DFT results

SiGeO4 (Cmmm), (010) surface, 12.4 Å film | HSE06@PBE | calculated band gap Eg 3.89 eV
Tl2Ga2SSe3 (P3m1) | r2SCAN+D3(BJ) | calculated max. energy gap near EF 0.449 eV | calculated energy gap between occupied and unoccupied states 0.449 eV
melilite-type La2Si3N4O3(100) surface, thickness t = 7.8 Å | PBEsol | ionisation energy 3.91 eV
antimony tritelluride, nanosheet | PBE0@PBE | electron affinity 3.73 eV